Simulation summary

## low-density a-InGaZnO4 (ρ = 5.24 g/cm³), O atom (bonded to 3 In and 1 Zn; 3.00 Å from the defect) at an O vacancy (charge 0; the missing O was bonded to 1 In, 1 Ga and 1 Zn; nearest metals In at 1.4 Å, Ga at 1.4 Å, Zn at 2.6 Å, Zn at 3.4 Å and Zn at 3.5 Å)
r2SCAN results
remark: such values missed their lab check; a learned potential made the glass
¹⁷O quadrupole coupling C_Q (eQV_zz/h): 2.90 MHz
η (EFG): 0.77